Simulation summary

* K2CaI3Br [Cm]: SevenNet-l3i5+D3(BJ) (machine-learned potential) B0 16 GPa
* Bi2H2ClI3 [P3m1, trigonal]: PET-OMat-S+D3(BJ) (machine-learned potential) formation energy -0.4 eV per atom
* Cs2Cd2SSe2 [C2/m, monoclinic]: optB86b-vdW effective mass of electrons 0.22 mₑ
* BaAg2Se2 [P-3m1, trigonal], constrained to the SrAg2Se2 lattice: HSE minimum optical phonon frequency ω_min at the Γ point (imaginary modes negative) 50.60 1/cm
* Nb2Ta2GeSi [P4mm, tetragonal]: MACE-MPA-0 (machine-learned potential) formation energy -0.4 eV per atom
* Cs3TaO2S2 [Imm2, orthorhombic]: r²SCAN a-axis lattice constant 6.766 Å, unit cell dimension b 10.91 Å, ρ 3.952 g/cm³, ⟨dNN⟩ 2.448 Å, smallest first-neighbour distance of oxygen 1.811 Å, distance from oxygen to the furthest atom in its first coordination sphere 1.811 Å
* HfZr2 [P-6m2, hexagonal]: AM05 mean atomic volume 22 Å3/atom
* NbMoPd [P4/nmm, tetragonal], -2% isotropic strain within the (001) plane: r²SCAN (remark: without LO-TO splitting) highest phonon wavenumber at q = 0 (without LO–TO splitting) 278 1/cm